DFT results

With r2SCAN, we obtain for a dilute Cd solute in TaVB3 (Cmcm) a heat of solution of Cd of 3.21 eV, a heat of solution of Cd at saturation of 3.21 eV and a change of volume by one atom of Cd of 6.6 Å³.
Calculations on Cd at infinite dilution in AuTa5 (Cmmm) with r2SCAN yield a heat of solution of Cd of 0.25 eV, a heat of solution of Cd at saturation of 0.34 eV and a change of volume by one atom of Cd of 1.4 Å³.